{"formula": "Ba2TiSnS6", "sg": "Fm-3m", "xc": "MACE-MPA-0 (machine-learned potential)", "aggregate compressional wave velocity VP [km s⁻¹]": 4.926, "polycrystalline transverse sound velocity [km s⁻¹]": 2.634, "θD from elastic constants [K]": 303.6}
{"formula": "As4Ga2In3P", "sg": "Cm", "xc": "DFT-PBEsol", "aggregate compressional wave velocity VP [km s⁻¹]": 4.455, "polycrystalline transverse sound velocity [km s⁻¹]": 2.481, "θD from elastic constants [K]": 280.2}
{"formula": "AuFe4Ti", "sg": "F-43m", "xc": "MACE-MPA-0 (machine-learned potential)", "aggregate compressional wave velocity VP [km s⁻¹]": 5.038, "polycrystalline transverse sound velocity [km s⁻¹]": 2.743, "θD from elastic constants [K]": 384.2}
{"formula": "CaLa2O4", "sg": "Fd-3m", "xc": "SevenNet-l3i5+D3(BJ) (machine-learned potential)", "aggregate compressional wave velocity VP [km s⁻¹]": 5.393, "polycrystalline transverse sound velocity [km s⁻¹]": 2.726, "θD from elastic constants [K]": 344.8}
{"formula": "LiRhSbY", "sg": "F-43m", "xc": "PET-MAD-S 1.6 (machine-learned potential)", "aggregate compressional wave velocity VP [km s⁻¹]": 4.471, "polycrystalline transverse sound velocity [km s⁻¹]": 2.265, "θD from elastic constants [K]": 286.9}
{"formula": "TiHfNbC3", "sg": "Imm2", "xc": "DFT-PBEsol", "aggregate compressional wave velocity VP [km s⁻¹]": 7.845, "polycrystalline transverse sound velocity [km s⁻¹]": 4.770, "θD from elastic constants [K]": 704.3}
{"formula": "LiScPtSn", "sg": "F-43m", "xc": "MACE-MPA-0 (machine-learned potential)", "aggregate compressional wave velocity VP [km s⁻¹]": 4.444, "polycrystalline transverse sound velocity [km s⁻¹]": 2.302, "θD from elastic constants [K]": 297.1}
{"formula": "Y6In2GaP3", "sg": "C2/m", "xc": "DFT-r2SCAN", "aggregate compressional wave velocity VP [km s⁻¹]": 4.818, "polycrystalline transverse sound velocity [km s⁻¹]": 2.747, "θD from elastic constants [K]": 308.1}
{"formula": "Zr6AuSn", "sg": "Pm-3", "xc": "PET-OMat-S (machine-learned potential)", "aggregate compressional wave velocity VP [km s⁻¹]": 4.756, "polycrystalline transverse sound velocity [km s⁻¹]": 2.687, "θD from elastic constants [K]": 319.4}
{"formula": "HfN2Zn", "sg": "I41/amd", "xc": "DFT (LDA)", "aggregate compressional wave velocity VP [km s⁻¹]": 6.048, "polycrystalline transverse sound velocity [km s⁻¹]": 3.315, "θD from elastic constants [K]": 498.4}
{"formula": "AsGe2Mg2P3", "sg": "C2", "xc": "DFT-r2SCAN", "aggregate compressional wave velocity VP [km s⁻¹]": 5.858, "polycrystalline transverse sound velocity [km s⁻¹]": 3.190, "θD from elastic constants [K]": 374.7}
{"formula": "SbSnV6", "sg": "Pm-3", "xc": "PET-OMat-S (machine-learned potential)", "aggregate compressional wave velocity VP [km s⁻¹]": 5.378, "polycrystalline transverse sound velocity [km s⁻¹]": 2.517, "θD from elastic constants [K]": 340.9}
{"formula": "Al2Ga2NP3", "sg": "C2", "xc": "DFT-PBEsol", "aggregate compressional wave velocity VP [km s⁻¹]": 7.088, "polycrystalline transverse sound velocity [km s⁻¹]": 3.992, "θD from elastic constants [K]": 509.9}
{"formula": "AsCu3K2PRb", "sg": "R3m", "xc": "DFT-PBEsol", "aggregate compressional wave velocity VP [km s⁻¹]": 3.458, "polycrystalline transverse sound velocity [km s⁻¹]": 1.915, "θD from elastic constants [K]": 221.1}
{"formula": "Ge4N8SiSn", "sg": "Pm", "xc": "PET-OMAD-S+D3(BJ) (machine-learned potential)", "aggregate compressional wave velocity VP [km s⁻¹]": 6.697, "polycrystalline transverse sound velocity [km s⁻¹]": 3.660, "θD from elastic constants [K]": 526.4}
{"formula": "BaH6OsSr", "sg": "F-43m", "xc": "HISS", "aggregate compressional wave velocity VP [km s⁻¹]": 3.889, "polycrystalline transverse sound velocity [km s⁻¹]": 2.171, "θD from elastic constants [K]": 304.0}